Computed values

the aqueous equilibrium [WO2(H3SiO4)(OH)(H2O)2] ⇌ [WO3(H3SiO4)]⁻ + 2 H2O + H⁺, ligand, in any protonation state: silicate by r2SCAN-D4/SMD//B3LYP-D4 with no outer waters and a literature proton hydration energy (remark: the same calculation in ωB97M-V/SMD missed its lab check; the method's mean absolute error on like measurements is 4.0 log units) => acid ionization constant (pK_a) at 25 °C 2.5
acid ionization of [Ti(OH)(H2O)5]³⁺ in water to H⁺ and the conjugate base [TiO(H2O)5]²⁺ by ωB97M-V/C-PCM//B3LYP-D4 with no outer waters and a literature proton hydration energy (remark: the same calculation in ωB97M-V/SMD missed its lab check) => acid ionization constant (pK_a) at 25 °C -25.3
aqueous deprotonation with ligand loss [In(C4H4O6)(H2O)4]⁺ → [In(C4H4O6)(OH)(H2O)2] + H2O + H⁺, ligand, in any protonation state: L-tartrate by PBE0-D3(BJ)/SMD//B3LYP-D4 with 12 explicit outer waters (remark: the same calculation in ωB97M-V/SMD missed its lab check; the method's mean absolute error on like measurements is 2.2 log units) => acid ionization constant (pK_a) at 25 °C 0.2
acid ionization of [Co(NH3)4(H2O)2]³⁺ in water to H⁺ and the conjugate base [Co(NH3)4(OH)(H2O)]²⁺ by ωB97M-V/C-PCM//B3LYP-D4 with no outer waters and a literature proton hydration energy (remark: the same calculation in ωB97M-V/SMD missed its lab check) => acid ionization constant (pK_a) at 25 °C -4.1